Calculated properties

TiNbLaKO₆ in F-43m, #216
functional: r²SCAN
calculated density: 5.526 g/cc
average distance from each atom to its closest neighbor: 2.139 Å
length of lattice vector a: 7.930 Å
mean Nb-site bond distance (CN = 6): 1.995 Å

rutile niobium(IV) oxide
functional: r²SCAN
calculated density: 5.874 g/cc
average distance from each atom to its closest neighbor: 2.005 Å
length of lattice vector a: 4.942 Å
unit cell dimension c: 2.891 Å
closest interatomic contact involving niobium: 2.005 Å
expt.: density = 5.9 g/cm³ (rutile type), a = 4.84 Å (rutile)